{"formula": "Au2ZnSiS4", "sg": "I-4", "xc": "r2SCAN meta-GGA", "remark": "without LO-TO splitting", "highest phonon wavenumber at q = 0 (without LO–TO splitting) [cm-1]": 477}
{"formula": "Nb3TiSi2Sn2", "sg": "P-6m2", "xc": "HSEsol", "near-Fermi-level density of states (DOS, window half-width ≈ 0.4 eV) [states/eV per atom]": 0.421}
{"formula": "Ca7Bi3O2", "sg": "I4/mmm", "case": "+2.4% (001) biaxial strain", "xc": "GGA-PBEsol", "volume per atom [Å^3/atom]": 24.9}
{"formula": "dimorphite (As4S3)", "xc": "SCAN", "orientationally averaged effective hole mass (harmonic average) [m_e]": 1.815}
{"formula": "IrAu7", "sg": "Fm-3m", "xc": "mBEEF", "ΔHf [eV/atom]": 0.19}
{"formula": "Y4BiSb3", "sg": "Cmmm", "xc": "r2SCAN meta-GGA", "volume per atom [Å^3/atom]": 30.4}
{"formula": "W2MoGe2Si4", "sg": "Fmm2", "case": "[001]–[100] shear strain: +4.5%", "xc": "GGA-PBEsol", "near-Fermi-level density of states (DOS, window half-width ≈ 0.2 eV) [states/eV per atom]": 0.149, "strain energy per atom [meV per atom]": 12.19, "σ_shear [GPa]": 6.174}
{"formula": "Ti6Nb3FeRu2", "sg": "Cmmm", "case": "-3% uniaxial strain along [100]", "xc": "GGA-PBEsol", "near-Fermi-level density of states (DOS, window half-width ≈ 0.4 eV) [states/eV per atom]": 0.849, "strain energy per atom [meV per atom]": 5.083, "uniaxial stress (+ tensile, − compressive) [GPa]": -3.381}
{"formula": "Zr4Te5S", "sg": "C2/m", "case": "-3% biaxial strain in the (010) plane", "xc": "GGA-PBEsol", "volume per atom [Å^3/atom]": 24.1}
{"formula": "Zn3N2", "sg": "R-3c", "xc": "PET-OMat-S (machine-learned potential)", "arithmetic mean of the Voigt and Reuss shear moduli [GPa]": 36.28, "VRH Young's modulus [GPa]": 99.83, "elastic modulus C11 [GPa]": 227.9, "elastic modulus C12 [GPa]": 101.2, "elastic modulus C13 [GPa]": 99.80, "elastic modulus C33 [GPa]": 164.4}
{"formula": "Au8Sn3", "sg": "C2/m", "xc": "r2SCAN meta-GGA", "near-Fermi-level density of states (DOS, window half-width ≈ 0.4 eV) [states/eV per atom]": 0.307}
{"formula": "In2ZrCl6", "sg": "P-31m", "xc": "r2SCAN meta-GGA", "computed Eg^dir [eV]": 2.414}